Computed values

When intermetallic MgIr2In (P4/mmm) is calculated with rMS-RPBEl, the V/N is 15.8 Å^3/atom. When intermetallic YLuCo2 (Pm) is calculated with DFT-r2SCAN, the V/N is 19.3 Å^3/atom. When lithium yttrium sulfide (LiYS2) (I41/amd) (+1.6% (001) biaxial strain) is calculated with mBEEF, the V/N is 20.9 Å^3/atom. We ran DFT-HSE06 on MgAg2SiSe4 (I-42m) and found that its V/N is 25.4 Å^3/atom. When HgMg2S3 (Cm) is calculated with r2SCAN+D4, the V/N is 23.5 Å^3/atom. We ran r2SCAN+rVV10 on Rb4TeSe (P4/mmm) and found that its V/N is 46.6 Å^3/atom. We ran DFT-PBEsol on GaSiO3 (P-31m) and found that its V/N is 11.5 Å^3/atom. We ran DFT-r2SCAN on yttrium titanium silicide (YTiSi) (P4/nmm) and found that its V/N is 20.6 Å^3/atom. We ran OFR2 on rubidium cesium magnesium chloride (RbCsMgCl4) (I4mm) and found that its V/N is 29.0 Å^3/atom. We ran DFT-HSE06 on InAl3As2Sb2 (R3m) and found that its V/N is 27.5 Å^3/atom. When lutetium titanium germanide (LuTiGe) (P4/nmm) is calculated with HISS, the V/N is 19.9 Å^3/atom. When intermetallic Lu2RuNi3 (R-3m) (-2.4% (10-10) biaxial strain) is calculated with DFT-r2SCAN, the V/N is 14.7 Å^3/atom.